First-principles data

With r2SCAN, we obtain for CsRbThGeS<sub>4</sub> (P2/m, No. 10) a computed minimum direct band gap of 2.347 eV.